First-principles data

| Crystal | Space group | System | Method | Remark | Result |
|---|---|---|---|---|---|
| InGa2Al2N5 | I-4m2 | - | PET-OMat-S (machine-learned potential) | without LO-TO splitting | highest Γ-point phonon frequency 729 1/cm |
| LaPdCuZn | R3m | - | SevenNet-l3i5 (machine-learned potential) | - | ΔHf -0.5 eV per atom |
| HgZnSe2 | Cm | - | Stillinger-Weber (force field) | without LO-TO splitting | highest Γ-point phonon frequency 313 1/cm |
| Hf2ZrRh | P4/mmm | -1.6% uniaxial strain along [110] | optB88-vdW | - | volume per atom 20 Å^3/atom |
| Mg4SrRb | F-43m | on the lattice of BaSrMg4 | DFT-PBEsol | doubtful | electronic density of states near the Fermi level (within about 0.2 eV) 0.803 states/eV per atom |
| SnO | Pmn21 | +2.4% shear strain between [100] and [001] | rVV10 | - | E_strained − E_unstrained 0.761 meV atom⁻¹; shearing stress (τ) 0.508 GPa |
| pyrite-type GeN2 | Pa-3 | +1.5% biaxial strain in the (001) plane | DFT-r2SCAN | without LO-TO splitting | highest Γ-point phonon frequency 964 1/cm |
| CuRu2W | Fm-3m | - | PET-OMAD-S (machine-learned potential) | - | compression modulus 276 GPa |
| BiTaNa2O6 | R3 | -1.6% biaxial strain in the (10-10) plane | DFT-PBEsol | - | volume per atom 12 Å^3/atom |
| HfCs2Cl4Br2 | C2/m | +3% biaxial strain in the (100) plane, other dimensions held | DFT-r2SCAN | - | calculated band-gap energy 4.2 eV |
| ZnZrY2 | P4mm | - | DFT-PBEsol | - | volume per atom 24 Å^3/atom |
| CuAg8 | I4/mmm | - | DFT-PBEsol | - | compression modulus 123 GPa |